compound; symmetry; system; method; remark; result; expt.
(100) HfO2 surface; Pmn21; 8.5 Å slab; HSE12s; -; electron affinity (EA) 1.74 eV; HfO2 (phase not stated): electron affinity = 2.7 eV
Pt3Co8; C2/m; -; PBEsol; without LO-TO splitting; highest-frequency Γ mode without LO–TO splitting 250 cm-1; -
Ta4NbV3W4Mo4; Amm2; -; TM; doubtful: it includes the strain energy of another functional's geometry; enthalpy of mixing ΔH_mix from the Cmmm end members TaNbWMo and TaVWMo 6.857 meV atom⁻¹; -
ordered AlAs0.375Sb0.625; Pm; neutral vacant aluminum site (Va_Al) (site 4 of 6), 64-site supercell, all Δμ = 0 relative to the elemental phases; SCAN; doubtful: it includes the strain energy of another functional's geometry; formation enthalpy 3.18 eV; -